First-principles data

compound, space group, system, theory, remark, result, measured
GeSi7, Pmn21, "neutral Si-on-Ge antisite, 32-atom cell, Si-rich", r2SCAN, -, defect formation enthalpy ΔHf 0.02 eV, -
VP2O7, #15, -, r²SCANh, doubtful, calculated maximum gap around the Fermi energy 3.299 eV, -
silver zinc vanadium oxide AgZnVO4, #82, "(100) facet, thickness t = 12.6 Å", PBEsol+U, -, E_vac − E_CBM 4.49 eV, -
YHOS, P21/m, -, PBEsol, -, modulus of rigidity (Hill average) 32.06 GPa; E_Hill 84.09 GPa; Hill-averaged Poisson ratio 0.311; longitudinal acoustic velocity (polycrystalline average) 5.537 km s⁻¹; polycrystalline shear wave velocity 2.898 km s⁻¹; θD^el 391.3 K, -
nickel zinc carbide Ni6Zn2C, #225, "(111) facet, thickness t = 16.6 Å", HSE06, -, calculated bandgap energy 0.00 eV, -
LaY3Hf3 intermetallic, #38, -, HSE06, -, calculated bandgap energy 0.00 eV, -
pentavanadium octasulfide, #12, "lithium-on-vanadium substitution (Li_V) (site 1 of 3), 1-in-10 replacement", PBEsol, -, substitution energy 0.57 eV, -
MoReSe4, Pmmn, -, LDA, -, mean density of states in a window of roughly ±0.4 eV centred on EF 0.420 states/eV per atom, -
ZrPd3 intermetallic, #139, -, PET-OMat-S (machine-learned potential), -, stiffness matrix element C44 86.23 GPa; Hill-averaged Poisson ratio 0.324; longitudinal acoustic velocity (polycrystalline average) 4.895 km s⁻¹; polycrystalline shear wave velocity 2.498 km s⁻¹; θD^el 327.5 K, -
Ta4W3Mo4, C2/m, -, r2SCAN, -, average volume per atom 16.4 Å3/atom, -
YNiAl2 intermetallic, #63, -, PBEsol+DMFT, -, largest persistent d-electron local moment in the paramagnet 0.022 Bohr magnetons; maximum equal-time d-shell moment 0.981 Bohr magnetons; quasiparticle mass enhancement factor m*/mb 1.047, -
cubic pyrochlore calcium pyroniobate, -, -, HSE06, -, calculated maximum gap around the Fermi energy 3.041 eV; calculated gap between the highest occupied and lowest unoccupied levels 3.041 eV, Ca2Nb2O7 (phase not stated): band gap 4.3 eV (powder)
Mg4Ac4Ge4I3Br, #6, -, B3PW91, doubtful: it includes the strain energy of another functional's geometry, "E_mix (ref. MgAcGeBr and MgAcGeI, both R-3m) 0.235 meV per atom", -
tantalum tin sulfide TaSn2S6, #12, -, r²SCAN+D3(BJ), -, mean density of states in a window of roughly ±0.2 eV centred on EF 0.176 states/eV per atom, -
barium copper aluminum silicide BaCuAlSi2, #119, "(100) facet, thickness t = 8.7 Å", vdW-DF3-opt1, -, work function φ 3.47 eV, -
MgSc3Ru2 intermetallic, #123, "(110) facet, thickness t = 9.1 Å", vdW-DF2, -, work function φ 3.36 eV, -